Calculated properties

[harmonic transition-state theory on optB88-vdW//rev-vdW-DF2] *CH2CHC → *CH2 + *CHC on CoSi(100) (Co/Si-terminated, Si precoverage 15.4 nm⁻²), simulation cell of 1.17 nm² in the surface plane (remark: the same calculation in rev-vdW-DF2 missed its lab check on clean surfaces' barriers; the barrier may be too high, as the path starts above the reactants' lowest state): log10(k_f/s⁻¹) at 200 °C = -14.4, log10(k_f/s⁻¹) at 300 °C = -9.7, log10(k_f/s⁻¹) at 400 °C = -6.4
[RPBE//rev-vdW-DF2] formation of surface-bound ethylcyclopentadienyl and SiI3 from adsorbed cyclo[C(CH2CH3)(SiI3)CHCHCHCH] on the mixed Ni–Si termination of NiSi(111) (remark: the saddle is mainly another motion than the bond's breaking; further bonds break past the saddle): energy barrier for the surface reaction from the adsorbed initial state = 0.94 eV, energy of the activated complex relative to the reactant in the gas phase = 0.82 eV